Calculated properties

formula & symmetry & system & functional & result \\
\hline
orthorhombic HfN4Ti2Zr & Fmmm & - & LAK & density of states N(E) averaged over approximately EF ± 0.4 eV 0.409 states/eV per atom \\
monoclinic Ge5S3Se7 & Cm & - & optB86b-vdW & density of states N(E) averaged over approximately EF ± 0.4 eV 0.244 states/eV per atom \\
orthorhombic Al2MoTi & Amm2 & - & optB88-vdW & density of states N(E) averaged over approximately EF ± 0.4 eV 0.766 states/eV per atom \\
monoclinic CHfNZr & Pm & uniaxial strain ε = +2% along [010] & DFT-PBEsol & density of states N(E) averaged over approximately EF ± 0.4 eV 0.241 states/eV per atom; ΔE vs. the undeformed cell 6.319 meV atom⁻¹; uniaxial stress (+ tensile, − compressive) 8.556 GPa \\
Mn4Ni3Pd & Im-3m & on the lattice of Mn4Zn3Pd & WC & density of states N(E) averaged over approximately EF ± 0.4 eV 0.734 states/eV per atom; max. atomic spin moment ms 3.670 Bohr magnetons \\
cubic LiMn2Te4 & Fd-3m & (001)-layered antiferromagnetic order & DFT-PBE & density of states N(E) averaged over approximately EF ± 0.4 eV 0.492 states/eV per atom; max. atomic spin moment ms 3.405 Bohr magnetons; total energy relative to the ferromagnetically initialized calculation 12.30 meV per Mn atom \\
cubic LiNb2O4 & Fd-3m & - & RPBE & density of states N(E) averaged over approximately EF ± 0.4 eV 0.430 states/eV per atom \\
cubic GaMn3N & Pm-3m & spin-restricted & DFT-r2SCAN & density of states N(E) averaged over approximately EF ± 0.4 eV 1.312 states/eV per atom \\
trigonal Cr2MnSb3 & P-3m1 & -1% equibiaxial strain in (0001) & DFT-PBEsol & density of states N(E) averaged over approximately EF ± 0.4 eV 0.645 states/eV per atom; spin polarisation of the electronic states near the Fermi level 4.09 %; max. atomic spin moment ms 2.719 Bohr magnetons; ΔE vs. the undeformed cell 2.109 meV atom⁻¹; average in-plane stress (σxx + σyy)/2 (tensile > 0) -1.714 GPa \\
orthorhombic Mo3S8V & Imm2 & +3% [100]/[001] shear strain & PBE+D3(BJ) & density of states N(E) averaged over approximately EF ± 0.4 eV 0.244 states/eV per atom; ΔE vs. the undeformed cell 4.017 meV atom⁻¹; shear stress component 2.522 GPa \\
monoclinic Hf5N6Nb & C2/m & - & DFT-PBE & density of states N(E) averaged over approximately EF ± 0.4 eV 0.312 states/eV per atom \\
monoclinic C7Ge5 & Cm & external pressure of 6 GPa & DFT (LDA) & density of states N(E) averaged over approximately EF ± 0.4 eV 0.141 states/eV per atom \\
monoclinic Ge2Ni3PtSi2 & Pm & uniaxial strain ε = -1% along [010] & DFT-PBEsol & density of states N(E) averaged over approximately EF ± 0.4 eV 0.304 states/eV per atom; ΔE vs. the undeformed cell 0.440 meV atom⁻¹; uniaxial stress (+ tensile, − compressive) -1.206 GPa \\
rhombohedral Al8P7Sb & R3m & - & DFT-PBE & density of states N(E) averaged over approximately EF ± 0.4 eV 0.044 states/eV per atom \\
TaPI & P-6m2 & P-6m2 order with 5% unlike pairs & PBE+D3(BJ) & density of states N(E) averaged over approximately EF ± 0.4 eV 0.521 states/eV per atom; relative energy vs. the P-6m2 ordering with 30% heteroatomic pairs -47.42 meV atom⁻¹ \\
orthorhombic F5O7V6 & Amm2 & 62% unlike-species pairs, Amm2 ordering & DFT-PBEsol & density of states N(E) averaged over approximately EF ± 0.4 eV 0.516 states/eV per atom; spin polarisation of the electronic states near the Fermi level 94.40 %; max. atomic spin moment ms 1.565 Bohr magnetons \\